- Cd2Be4S3Se3 (P3m1): DFT-LDA electron effective mass 0.23 m₀
- C1 Ge3 Pb4 (Amm2, no. 38): r2SCAN meta-GGA (remark: doubtful) electronic density of states near the Fermi level (within about 0.2 eV) 0.294 states/eV per atom
- ScGaAl2N4 (Pmm2), +1% biaxial strain in the (001) plane: DFT-LDA calculated VBM–CBM gap 2.57 eV
- Na2HgSiS4 (I-42m), -1.5% uniaxial strain along [110]: DFT (PBEsol) volume per atom 23.8 Å³ per atom
- Nb1 Ni1 Ti2 (P4/mmm, no. 123): vdW-DF-cx heat of formation -0.19 eV per atom
- strontium metatantalate (P4/mmm, no. 123): DFT (PBEsol) static dielectric constant ε0 79.3; vs observed: SrTa2O6 (phase not stated): static permittivity = 110
- Ca4 O5 Pb1 (I4/m, no. 87): DFT (PBEsol) (remark: doubtful) orientationally averaged effective hole mass (harmonic average) 0.468 m₀
- Ag1 Cu1 In2 Te4 (I-4, no. 82), at 4 GPa: PET-MAD-S 1.6 (machine-learned potential) lowest zone-center optical phonon frequency (negative if imaginary) 28.99 cm-1